Q: What does transition-state theory on r2SCAN+rVV10 give for the reaction Si-O + H2 → Si-H + H-O of one molecule with one Si-O bond in bond-switching model of amorphous SiO2 at normal density (a single typical 1.62 Å bond between the attacked Si (bound to 4 O) and the leaving O (bound to 2 Si, bond angle 127°)) (remark: not checked against measurements; the glass is a bond-switching model; may be several orders of magnitude too high; no tunnelling or back reaction)?
A: The log10(k/s⁻¹) at 25 °C, with the molecule already next to the bond is -34.8 and the decadic logarithm of the rate in s⁻¹, normalised per bond, with the dissolved molecules in equilibrium with 1 bar of gas at 25 °C is -39.8.

Task: estimate the RPBE + harmonic transition-state theory on rescaled rev-vdW-DF2 geometries and vibrations result for inward diffusion of F at the Si-terminated (10-11) facet of the hexagonal phase of MoSi2 (9.8 F/nm² adlayer (7/cell), weakest-bound atom, subsurface ≤ 2.15 Å deep → 2.15–4.3 Å deep, most stable site of each range, rest on the surface) (remark: not checked against measurements; a whole plane shifted sideways, so it may depend on the slab's size).
Answer: common logarithm of the first-order rate constant (s⁻¹) at 200 °C 2.0, common logarithm of the first-order rate constant (s⁻¹) at 300 °C 3.9 and common logarithm of the first-order rate constant (s⁻¹) at 400 °C 5.3

Q: What does RPBE + harmonic transition-state theory on rescaled rev-vdW-DF2 geometries and vibrations give for inward diffusion of H at the C49-TiSi2(021) surface terminated by Si (axes a < c < b, the most weakly bound atom of an adsorbed layer of 9.8 H atoms/nm² (8 per cell), with the others left on the surface, from its most stable site on the surface to that up to 2.37 Å deep, no tunneling) (remark: not checked against measurements; the real surface would probably be partly covered by its own adatoms)?
A: The common logarithm of the first-order rate constant (s⁻¹) at 200 °C is 1.0, the common logarithm of the first-order rate constant (s⁻¹) at 300 °C is 3.1 and the common logarithm of the first-order rate constant (s⁻¹) at 400 °C is 4.6.

Task: estimate the transition-state theory on r2SCAN+rVV10 result for the reaction Al-O + NH3 → Al-NH2 + H-O of one molecule with one Al-O bond in LaAlO3 in the amorphous state (one representative 1.81 Å bond forming angles of 94°, 97° and 158° at O, with 4 O ligands on the attacked Al and 2 Al and 2 La on the leaving O) (remark: not checked against measurements; a learned potential made the glass; other bonds change too; may be several orders of magnitude too high; the search is unsure in glasses with a metal; includes the molecule's move from another atom, where it may react more easily; rough, as the saddle's unstable mode wasn't resolved; the attacked bond doesn't fully break; no tunnelling or back reaction).
Answer: log10(k/s⁻¹) at 25 °C, with the molecule already next to the bond -14.6

Q: What does transition-state theory on r2SCAN+rVV10 give for the reaction Ge-Se + H2 → Ge-H + H-Se of one molecule with one Ge-Se bond in amorphous GeSe (at one 2.38 Å bond picked as typical, with the attacked Ge bonded to 2 Se and 2 Ge, and the leaving Se to 2 Ge at an angle of 105° to the bond) (remark: not checked against measurements; a learned potential made the glass; other bonds change too; may be several orders of magnitude too high; rough, as the saddle's unstable mode wasn't resolved; no tunnelling or back reaction)?
A: The log10(k/s⁻¹) at 25 °C, with the molecule already next to the bond is -7.7 and the decadic logarithm of the rate in s⁻¹, normalised per bond, with the dissolved molecules in equilibrium with 1 bar of gas at 25 °C is -24.7.

Q: What does rev-vdW-DF2 + harmonic transition-state theory give for N penetration into stepped Ru(10-15) (N overlayer of areal density 4.9 nm⁻² (5 atoms per cell), most weakly held atom penetrating from its optimal site on the surface to its optimal site no more than 2.15 Å beneath it, remainder left adsorbed) (remark: not checked against measurements; a lower route may have been missed)?
A: The common logarithm of the first-order rate constant (s⁻¹) at 200 °C is -5.0, the common logarithm of the first-order rate constant (s⁻¹) at 300 °C is -1.8 and the common logarithm of the first-order rate constant (s⁻¹) at 400 °C is 0.4.

Q: What does rev-vdW-DF2 + harmonic transition-state theory give for inward hopping of H at the Rh (100) facet (most weakly bound H of a 15.5 atoms/nm² adlayer (9 per cell), others left on the surface, from its most stable surface site to the most stable site up to 2.15 Å deep, no tunneling) (remark: not checked against measurements)?
A: The common logarithm of the first-order rate constant (s⁻¹) at 200 °C is 3.5, the common logarithm of the first-order rate constant (s⁻¹) at 300 °C is 5.2 and the common logarithm of the first-order rate constant (s⁻¹) at 400 °C is 6.3.

Task: estimate the transition-state theory on r2SCAN+rVV10 result for the reaction In-O + H2S → In-SH + H-O of one molecule with one In-O bond in amorphous InGaZnO4 (at one 2.19 Å bond picked as typical, with the attacked In bonded to 6 O, and the leaving O to 4 In at angles of 108°, 112° and 139° to the bond) (remark: not checked against measurements; a learned potential made the glass; other bonds change too; may be several orders of magnitude too high; the search is unsure in glasses with a metal; the attacked bond doesn't fully break; no tunnelling or back reaction).
Answer: log10(k/s⁻¹) at 25 °C, with the molecule already next to the bond 7.9 and decadic logarithm of the rate in s⁻¹, normalised per bond, with the dissolved molecules in equilibrium with 1 bar of gas at 25 °C -41.7

Q: What does r2SCAN+rVV10 + harmonic transition-state theory on rescaled rev-vdW-DF2 geometries and vibrations give for outward hopping of B atoms at the stepped (211) facet of Ir (1.4 B atoms/nm², from the lowest-energy site at a depth of 2.15–4.3 Å to the lowest-energy site within 2.15 Å below the surface) (remark: not checked against measurements)?
A: The common logarithm of the first-order rate constant (s⁻¹) at 200 °C is -4.4, the common logarithm of the first-order rate constant (s⁻¹) at 300 °C is -1.3 and the common logarithm of the first-order rate constant (s⁻¹) at 400 °C is 0.9.

Task: estimate the RPBE + harmonic transition-state theory on rescaled rev-vdW-DF2 geometries and vibrations result for inward diffusion of N at the Al/Ni-terminated NiAl(110) surface (the most weakly bound atom of an adsorbed layer of 10.0 N atoms/nm² (7 per cell), with the others left on the surface, from its most stable site on the surface to that up to 2.15 Å deep) (remark: not checked against measurements; the layer reconstructs the surface, and other reconstructions may be lower; metastable, as a structure with a displaced host atom lies over 1 eV lower).
Answer: common logarithm of the first-order rate constant (s⁻¹) at 200 °C -5.8, common logarithm of the first-order rate constant (s⁻¹) at 300 °C -2.5 and common logarithm of the first-order rate constant (s⁻¹) at 400 °C -0.2

Task: estimate the r2SCAN+rVV10 + harmonic transition-state theory on rescaled rev-vdW-DF2 geometries and vibrations result for inward diffusion of F at the Si/Ti-terminated Ti5Si3(0001) surface (2.1 F atoms/nm², from its most stable site up to 2.15 Å deep to that 2.15 to 4.3 Å deep) (remark: not checked against measurements; the slab may have a lower magnetic state; not fully relaxed).
Answer: common logarithm of the first-order rate constant (s⁻¹) at 200 °C -6.5, common logarithm of the first-order rate constant (s⁻¹) at 300 °C -3.2 and common logarithm of the first-order rate constant (s⁻¹) at 400 °C -0.8

Q: What does rev-vdW-DF2 + harmonic transition-state theory give for inward diffusion of C at the Si-terminated (011) surface of RhSi in the MnP structure (lattice parameters b < a < c, 1.3 C atoms per nm², most stable surface site → most stable site 0–2.15 Å deep) (remark: not checked against measurements; a lower route may have been missed)?
A: The common logarithm of the first-order rate constant (s⁻¹) at 200 °C is -3.2, the common logarithm of the first-order rate constant (s⁻¹) at 300 °C is -0.4 and the common logarithm of the first-order rate constant (s⁻¹) at 400 °C is 1.6.

Q: What does rev-vdW-DF2 + harmonic transition-state theory give for inward hopping of H at the Pt (111) facet (weakest-bound H, 10.6/nm² coverage (5 per cell), rest still adsorbed on the surface, transfer from the most stable site 0–2.15 Å deep to the most stable site 2.15–4.3 Å deep, no tunneling correction) (remark: not checked against measurements)?
A: The common logarithm of the first-order rate constant (s⁻¹) at 200 °C is 9.9, the common logarithm of the first-order rate constant (s⁻¹) at 300 °C is 10.5 and the common logarithm of the first-order rate constant (s⁻¹) at 400 °C is 10.8.

Q: What does rev-vdW-DF2 + harmonic transition-state theory give for inward hopping of F at the Ti (0001) facet (1.9 F/nm², most stable surface site → most stable subsurface site within the top 2.15 Å) (remark: not checked against measurements; magnetic, but relaxed without spin)?
A: The common logarithm of the first-order rate constant (s⁻¹) at 200 °C is -16.1, the common logarithm of the first-order rate constant (s⁻¹) at 300 °C is -11.0 and the common logarithm of the first-order rate constant (s⁻¹) at 400 °C is -7.5.